DFT results

With PET-MAD-S 1.6 (machine-learned potential), we obtain for the (010) surface of SnSi3CGe3 [Cm] (9.6 Å film) a surface energy σ of 1.23 J/m².